Calculated properties

At the SevenNet-l3i5 (machine-learned potential) level, tetragonal VTaMoMn (space group P4₂/mmc) shows a Hill-averaged shear modulus G_H of 45.91 GPa, a Hill-averaged Young's modulus of 128.7 GPa, an elastic stiffness coefficient c11 of 273.2 GPa, an elastic stiffness coefficient c12 of 185.8 GPa, an elastic stiffness coefficient c13 of 189.4 GPa and an elastic stiffness coefficient c33 of 286.9 GPa.
According to r2SCAN, Chevrel-phase Mo₃S₄ (+4.5% shear strain between [11-20] and [0001]) has an average nearest-neighbor distance ⟨d_NN⟩ of 2.417 angstrom, a d_min(S–first shell) of 2.401 angstrom and a maximum first-shell S–neighbour separation r_max of 2.462 angstrom.
At the HSE06 level, tetragonal NbW₇ (space group P4/mmm) (+2.4% uniaxial strain along [110]) shows a calculated band gap E_g of 0.00 eV.
According to PET-OMat-S (machine-learned potential), orthorhombic CoNiCu₃ (space group Imm2) has a bulk elastic modulus of 165 GPa.
At the PBEsol level, rhombohedral SrMgNi₄Sn₂ (space group R3̄m) (on the lattice of SrMgPd4Sn2) (remark: doubtful: a control may not isolate what it is meant to, or may not be quite as described) shows an average DOS within approximately ±0.2 eV of the Fermi level of 0.641 states/eV per atom.
At the PBEsol level, PbHfS3 (space group R3c) (-0.8% biaxial strain in the (0001) plane) shows a hole eff. mass (directional harmonic avg.) of 0.591 m_0, a total energy per atom referenced to zero strain of 1.305 meV/atom and a ⟨σ_∥⟩ (tension positive) of -1.078 GPa.
According to PET-OMat-S (machine-learned potential), tetragonal Fe₆CoPt₂Ni₃ (space group P4mm) has a lowest optical phonon frequency at Γ (imaginary shown as negative) of 47.94 cm⁻¹.
At the mBEEF level, tetragonal CsBe₄As₃ (space group P4/mmm) shows a hole eff. mass (directional harmonic avg.) of 0.289 m_0.
According to HISS, C32H30O8S2 (space group P-1) (at 1 GPa) has a calculated band gap E_g of 1.27 eV.
At the PBEsol level, rhombohedral VIn₃O₆ (space group R3) (spins alternating (10-11) planes) shows a calculated density of 6.783 g cm⁻³ and an average nearest-neighbor distance ⟨d_NN⟩ of 2.042 angstrom.
According to AM05, cubic Na₂Se (sodium selenide) (space group Pn3̄m) (on the lattice of Ag2Se) has a hole eff. mass (directional harmonic avg.) of 0.849 m_0, an elastic stiffness coefficient c11 of 27.55 GPa, an elastic stiffness coefficient c12 of 44.64 GPa and an elastic stiffness coefficient c44 of -7.26 GPa.
At the BEEF-vdW level, AgCu (space group P4/mmm) (remark: doubtful) shows an average Fermi velocity of 11.73 10⁵ m/s.
At the LDA level, perovskite-type Mn₄C (remark: doubtful: the run may have ended in a false, metastable or unconverged electronic or spin state) shows a net magnetic moment μ of 0.00 μ_B/atom.
According to PBEsol, tetragonal FePt₆Ag (space group P4/mmm) has a formation energy of -0.10 eV atom⁻¹.
At the r2SCAN level, cubic Au₂Se (space group Pn3̄m) shows a hole eff. mass (directional harmonic avg.) of 0.697 m_0, a Hill-averaged shear modulus G_H of 2.37 GPa, a Hill-averaged Young's modulus of 7.03 GPa, an elastic stiffness coefficient c11 of 66.15 GPa and an elastic stiffness coefficient c12 of 62.28 GPa.
At the r2SCAN level, rhombohedral CsSrCaO₆Br (space group R3) (remark: doubtful) shows a hole eff. mass (directional harmonic avg.) of 3.816 m_0.